Calculations on the band of the symmetric Ge-H stretch of GeH3 bonded to Ge (one mode per cell) at the reacting site after the step GeH4(g) + Cl* → GeH3* + HCl(g) (at a surface Ge atom next to Si) on Cl-covered Si(001)-2×1 (2.4 nm² cell) with GGA-PBEsol (remark: not checked against measurements; the product may have lower forms) yield an out-of-plane IR intensity per cell of 13 km/mol.
Calculations on the band of the antisymmetric Mo-Cl stretch of Cl bonded to Mo (one mode per cell) at the reacting site after the step O-MoCl4* + H2O + H2O → O-MoCl3(OH)* + HCl + H2O (earlier: MoCl5 binds at O-H and loses Cl as HCl) on α-cristobalite SiO2(101) with 4.9 single silanols per nm² (1.6 nm² cell) with rev-vdW-DF2 (remark: not checked against measurements; the product may have lower forms; less sure, as it couples to atoms that were held) yield an out-of-plane IR intensity per cell of 0.6 km/mol.